First-principles data

When a surface Ta atom (bonded to 10 Ta, and to C of the adsorbate; level with the adsorbate-free surface's top heavy atom; one of 3 alike) beside intact adsorbed aniline on bare Ta(110) (coverage 0.81 per nm²) is calculated with r²SCAN ΔSCF on r²SCAN+rVV10 geometries (remark: its lab check passed, but had no case like this), the Ta 4f7/2 binding energy (referenced to the Fermi level, calibrated to one measured line) is 22.01 eV, the Ta 4f7/2 core-level shift with respect to the substrate line is 0.44 eV, the ΔBE_initial(Ta 4f7/2) vs. substrate peak is 0.57 eV and the final-state term of ΔE_B(Ta 4f7/2) relative to the substrate peak is -0.13 eV.
When a surface Ta atom (bonded to 5 N, and to C of the adsorbate; 0.6 Å below the adsorbate-free surface's top heavy atom) beside intact adsorbed CF3COOH on bare cubic TaN(100), distorted (coverage 0.65 per nm²) is calculated with PBEsol ΔSCF on r²SCAN+rVV10 geometries (remark: its lab check passed, but had no case like this; the thin slab distorts; the surface is metastable, as it has a lower form; the slab is probably too thin, so it may be 0.4 eV off; its calibration, in a metal, may not carry over), the Ta 4f7/2 binding energy (referenced to the Fermi level, calibrated to one measured line) is 23.37 eV.